Mn2Fe3Pt2Ni (space group Pmm2), at 9 GPa by r2SCAN (remark: not the ground state) → density of states within about 0.2 eV of the Fermi level 0.611 states/eV per atom, spin polarisation near the Fermi level -50.41 %, largest spin moment on one atom 3.785 μB
CaPdCuGa2 (space group I-4m2) by WC → density of states within about 0.2 eV of the Fermi level 0.449 states/eV per atom
AgSe2Br6 (space group P-1), at 1 GPa by rMS-RPBEl → density of states within about 0.2 eV of the Fermi level 0.377 states/eV per atom
CoPdS2 (space group P-6m2, No. 187) by r²SCAN+rVV10 → density of states within about 0.2 eV of the Fermi level 0.627 states/eV per atom, mean Fermi velocity 3.568 10⁵ m/s
TaSiC2 (space group P-4m2, No. 115), constrained to the TiSiC2 lattice by vdW-DF2 → density of states within about 0.2 eV of the Fermi level 0.591 states/eV per atom, mean Fermi velocity 3.731 10⁵ m/s
Ti5MoRh4 (space group P4/mmm, No. 123) by r2SCAN → density of states within about 0.2 eV of the Fermi level 0.837 states/eV per atom
Sc2InB2N5 (space group R3m, No. 160), P = 1.5 GPa by LDA → density of states within about 0.2 eV of the Fermi level 0.400 states/eV per atom
Fe4Ir (space group I4/m, No. 87), +2.4% biaxial strain in (100), no Poisson relaxation by PBEsol → density of states within about 0.2 eV of the Fermi level 0.886 states/eV per atom, spin polarisation near the Fermi level 11.61 %, largest spin moment on one atom 2.559 μB, mean in-plane stress, positive in tension 9.994 GPa